Computed values

crystal; symmetry; theory; result
Sc2TiN3; I4/mmm; DFT (r2SCAN); "line resistivity at 8 nm linewidth and 300 K (square cross-section, r2SCAN with any spin-orbit coupling correction) 25.5 μΩ cm; r2SCAN Drude scattering time τ of electrons at room temperature, including any SOC correction 10.6 fs; electrical resistivity due to phonon scattering at 77 K in the Ziman approximation, using r2SCAN with any correction for spin-orbit interaction 1.50 μΩ cm; ħω_p (r2SCAN, incl. any SOC correction) 5.00 eV; d ln ρe-ph/dT at room temperature (r2SCAN, SOC-corrected where applicable) 0.447 % per K; electrical resistivity anisotropy ratio (max/min) 1.44"
LiTiPd6; P4/mmm; DFT (r2SCAN); "line resistivity at 8 nm linewidth and 300 K (square cross-section, r2SCAN with any spin-orbit coupling correction) 39.0 μΩ cm; r2SCAN Drude scattering time τ of electrons at room temperature, including any SOC correction 9.0 fs; electron-phonon resistivity at 77 K in the Ziman approximation 5.11 μΩ cm; ħω_p (r2SCAN, incl. any SOC correction) 4.39 eV; d ln ρe-ph/dT at room temperature (r2SCAN, SOC-corrected where applicable) 0.353 % per K; resistivity anisotropy ρ_max/ρ_min (r2SCAN, with any spin-orbit correction) 1.25"
Sc5Se6; C2/m; DFT (r2SCAN); "line resistivity at 8 nm linewidth and 300 K (square cross-section, r2SCAN with any spin-orbit coupling correction) 50.1 μΩ cm; Drude relaxation time at room temperature 9.1 fs; electrical resistivity due to phonon scattering at 77 K in the Ziman approximation, using r2SCAN with any correction for spin-orbit interaction 4.94 μΩ cm; ħω_p (r²SCAN) 3.91 eV; d ln ρe-ph/dT at room temperature (r2SCAN, SOC-corrected where applicable) 0.368 % per K; resistivity anisotropy ρ_max/ρ_min (r2SCAN, with any spin-orbit correction) 1.46"
Zr5C3As2; R-3m; DFT (r2SCAN); "line resistivity at 8 nm linewidth and 300 K (square cross-section, r2SCAN with any spin-orbit coupling correction) 36.0 μΩ cm; r2SCAN Drude scattering time τ of electrons at room temperature, including any SOC correction 8.7 fs; electrical resistivity due to phonon scattering at 77 K in the Ziman approximation, using r2SCAN with any correction for spin-orbit interaction 3.32 μΩ cm; ħω_p (r2SCAN, incl. any SOC correction) 4.00 eV; d ln ρe-ph/dT at room temperature (r2SCAN, SOC-corrected where applicable) 0.423 % per K; resistivity anisotropy ρ_max/ρ_min (r2SCAN, with any spin-orbit correction) 5.96"